r2SCAN gives CaCuPH [P6₃mc, No. 186] a computed band gap of 0.00 eV.